rev-vdW-DF2 run on tetragonal Bi2O2ClBr (space group P4mm, #99), substitutional Pb on the Bi site (site 2 of 2), 1 of 8 replaced finished: net spin moment of the cell = 0.947 μB, largest spin moment on one atom = 0.170 μB
HSE06 hybrid DFT run on triclinic barium ruthenium oxide Ba2Ru7O18 (space group P-1, #2), substitutional Mn on the Ru site (site 3 of 4), 1 of 7 replaced (remark: doubtful) finished: net spin moment of the cell = 5 μB, largest spin moment on one atom = 2.932 μB
DFT (PBEsol) run on hexagonal intermetallic ZrMn6AlSn5 (space group P-6m2, #187), substitutional Sb on the Sn site (site 2 of 4), Sb doping level: 6.67% finished: net spin moment of the cell = 36.45 μB, largest spin moment on one atom = 2.209 μB
DFT (PBEsol) run on trigonal rubidium sodium ruthenium oxide Rb3NaRu2O8 (space group P-3m1, #164), neutral missing O atom (2-fold site), supercell of 42 atoms finished: net spin moment of the cell = 12 μB, largest spin moment on one atom = 0.944 μB
DFT (PBEsol) run on monoclinic NaLiH2S2 (space group C2, #5), substitutional As on the S site, 1 of 8 replaced finished: net spin moment of the cell = 1 μB
r2SCAN meta-GGA run on tetragonal Zr3SiO8 (space group I-42m, #121), substitutional F on the O site (4-fold site), 1 of 32 replaced finished: net spin moment of the cell = 1 μB, largest spin moment on one atom = 0.376 μB
r2SCAN-L run on trigonal RbIrPoO6 (space group P312, #149), neutral Cu interstitial, supercell of 27 atoms finished: net spin moment of the cell = 5 μB, largest spin moment on one atom = 0.895 μB
r2SCAN+D3(BJ)-ATM run on trigonal AcCuTeO6 (space group P312, #149), neutral Ac self-interstitial, supercell of 27 atoms finished: net spin moment of the cell = 3 μB, largest spin moment on one atom = 0.676 μB